DFT (PBE) predicts that the (110) surface of Mo2CoS4 [C2/m] (9.2 Å film) has a γ<sub>surf</sub> of 0.84 J m⁻².

WC gives the (0001) hcp Al surface (d<sub>slab</sub> = 11.7 Å) a γ<sub>surf</sub> of 0.86 J m⁻². In experiments on Al (Fm-3m), the mean surface energy is 1.12 J/m².

DFT (PBEsol) gives the (001) CsSi surface [Cmcm, No. 63] (d<sub>slab</sub> = 5.8 Å) a γ<sub>surf</sub> of 0.38 J m⁻².

rigid-ion Morse (force field) predicts that the (001) scheelite-type ZrGeO<sub>4</sub> surface (d<sub>slab</sub> = 5.3 Å) has a γ<sub>surf</sub> of 1.42 J m⁻².

r2SCAN meta-GGA gives the (010) InAl<sub>2</sub>Sb<sub>3</sub> surface [Imm2, No. 44] (d<sub>slab</sub> = 6.7 Å) a γ<sub>surf</sub> of 0.65 J m⁻².

PET-OMat-S (machine-learned potential) gives the (001) Ta<sub>3</sub>GeSi<sub>5</sub> surface [C2, No. 5] (d<sub>slab</sub> = 19.9 Å) a γ<sub>surf</sub> of 2.01 J m⁻².

PET-OMat-S (machine-learned potential) predicts that the (010) Ti<sub>2</sub>SiGe surface [C2/m, No. 12] (d<sub>slab</sub> = 3.7 Å) has a γ<sub>surf</sub> of 1.54 J m⁻².

PET-MAD-S 1.6 (machine-learned potential) predicts that the (11-20) HfZr<sub>2</sub>S<sub>6</sub> surface [P-3m1, No. 164] (d<sub>slab</sub> = 4.7 Å) has a γ<sub>surf</sub> of -0.04 J m⁻².

MACE-MPA-0 (machine-learned potential) gives the (100) surface of FeCoAs2 [Pmn21] (6.8 Å film) a γ<sub>surf</sub> of 1.41 J m⁻².

WC predicts that the (110) RhCoAl<sub>2</sub> surface [P4/mmm, No. 123] (d<sub>slab</sub> = 4.2 Å) (remark: doubtful: it includes the strain energy of another functional's geometry) has a γ<sub>surf</sub> of 2.39 J m⁻².

MEAM (force field) gives the (10-10) LiMg<sub>2</sub> surface [R32, No. 155] (d<sub>slab</sub> = 7.9 Å) a γ<sub>surf</sub> of 0.67 J m⁻².

PET-OMat-S (machine-learned potential) predicts that the (11-20) ZnSiN<sub>2</sub> surface [P3m1, No. 156] (d<sub>slab</sub> = 4.6 Å) has a γ<sub>surf</sub> of 1.28 J m⁻².

DFT (PBE) predicts that the (010) ZrNb<sub>2</sub> surface [Fmmm, No. 69] (d<sub>slab</sub> = 14.8 Å) has a γ<sub>surf</sub> of 1.73 J m⁻².

revPBE predicts that the (11-20) CdZnPF surface [P-6m2, No. 187] (d<sub>slab</sub> = 4.0 Å) (remark: doubtful: it includes the strain energy of another functional's geometry) has a γ<sub>surf</sub> of 0.07 J m⁻².

MEAM (force field) predicts that the (001) surface of Rh [Fm-3m] (20.9 Å film) has a γ<sub>surf</sub> of 2.91 J m⁻².

DFT (PBE) gives the (11-20) IrRh<sub>2</sub> surface [P-3m1, No. 164] (d<sub>slab</sub> = 6.8 Å) a γ<sub>surf</sub> of 2.53 J m⁻².

PET-OMat-S (machine-learned potential) gives the (010) Ru<sub>2</sub>PAs surface [Pmc2<sub>1</sub>, No. 26] (d<sub>slab</sub> = 19.4 Å) a γ<sub>surf</sub> of 1.85 J m⁻².

WC gives the (11-20) Sn<sub>2</sub>SbCl surface [R-3m, No. 166] (d<sub>slab</sub> = 4.5 Å) a γ<sub>surf</sub> of 0.34 J m⁻².

PBEsol+D3(BJ) predicts that the (110) beta-HgS surface (d<sub>slab</sub> = 16.6 Å) (remark: doubtful: it includes the strain energy of another functional's geometry) has a γ<sub>surf</sub> of 0.47 J m⁻².

PBE+D4 gives the (11-20) Al<sub>2</sub>PAs surface [P3m1, No. 156] (d<sub>slab</sub> = 9.8 Å) (remark: doubtful: it includes the strain energy of another functional's geometry) a γ<sub>surf</sub> of 0.95 J m⁻².

DFT-LDA gives the (110) KNaH<sub>2</sub> surface [P4/mmm, No. 123] (d<sub>slab</sub> = 10.3 Å) a γ<sub>surf</sub> of 0.16 J m⁻².

vdW-DF-cx predicts that the (010) surface of ZrS2 [P21/c] (9.5 Å film) (remark: doubtful: it includes the strain energy of another functional's geometry) has a γ<sub>surf</sub> of 1.25 J m⁻².

DFT (PBEsol) predicts that the (0001) Te-I surface (d<sub>slab</sub> = 6.0 Å) has a γ<sub>surf</sub> of 0.22 J m⁻².

r2SCAN meta-GGA predicts that the (11-20) In<sub>3</sub>NPSb surface [P3m1, No. 156] (d<sub>slab</sub> = 8.1 Å) (remark: doubtful: it includes the strain energy of another functional's geometry) has a γ<sub>surf</sub> of 0.27 J m⁻².